Simulation summary

According to PBE0-D3(BJ)//ωB97X-D3(BJ), the product complex for the gas-phase silylation reaction HfI$_{4}$ + SiHCl$_{3}$ → Hf(SiCl$_{3}$)I$_{3}$ + HI (multiplicity: singlet) (remark: not checked against measurements) has a H − H(separated reactants) at 298 K of 141.2 kJ mol⁻¹. According to r2SCAN-D4//ωB97X-D3(BJ), the reactant complex of the gas-phase protolysis InF3 + CH3SH → In(CH3S)F2 + HF (singlet) (remark: not checked against measurements) has a H − H(separated reactants) at 298 K of -109.3 kJ mol⁻¹. At the PW6B95-D3(BJ)//ωB97X-D3(BJ) level, the pre-reactive complex for the protonolysis reaction MoO(NH$_{2}$)Cl$_{3}$ + NH$_{3}$ → MoO(NH$_{2}$)$_{2}$Cl$_{2}$ + HCl in the gas phase (multiplicity: singlet) (remark: not checked against measurements) shows a H − H(separated reactants) at 298 K of -83.6 kJ mol⁻¹. According to r2SCAN-D4//ωB97X-D3(BJ), the reactant complex of the gas-phase abstraction RuCl2(CO)3 + SiCl3 → RuCl(CO)3 + SiCl4 (doublet) (remark: not checked against measurements) has a H − H(separated reactants) at 298 K of -122.7 kJ mol⁻¹.